r2SCAN+rVV10 run on scandium palladium phosphide (ScPdP) (F-43m, #216) finished: shear modulus = 43 GPa, Young's modulus = 117 GPa
r2SCAN meta-GGA run on cesium rhodium bromide (CsRhBr3) (Pm-3m, #221) finished: shear modulus = 23 GPa, Young's modulus = 57 GPa
r2SCAN meta-GGA run on Yb-Co-Ga compound YbCoGa5 (P4/mmm, #123) finished: shear modulus = 64 GPa, Young's modulus = 156 GPa
r2SCAN meta-GGA run on Sr-Co-In-Sn compound SrCoIn4Sn (P4/mmm, #123), nonmagnetic calculation finished: shear modulus = 27 GPa, Young's modulus = 70 GPa